[PET-OMAD-S+D3(BJ) (machine-learned potential)] MgSiN2 [R3m]: lowest optical phonon at the zone centre (negative if imaginary) = 178.0 cm⁻¹